DFT results

Compound & Symmetry & Method & Remark & Electronic density of states near the Fermi level (within about 0.2 eV) [states/eV per atom] \\
\hline
rhombohedral Sb & R-3m & DFT (LDA) & doubtful & 0.066 \\